| Formula | Space group | Case | Functional | Remark | Total energy minus that of the Pm configuration in which 50% of pairs are unlike [meV atom⁻¹] |
|---|---|---|---|---|---|
| MgZnGe2O4 | Pm | Pm-type order, 58% pairs of dissimilar atoms | LDA | doubtful: it includes the strain energy of another functional's geometry | -74.10 |
| ordered InSe0.5S0.5 | Pm | Pm-type order, 61% pairs of dissimilar atoms | PBE+D3(BJ) | - | -1.302 |
| ordered SnS1.25Se0.75 | Pm | Pm-type order, 46% pairs of dissimilar atoms | PBE+D3(BJ) | - | 0.743 |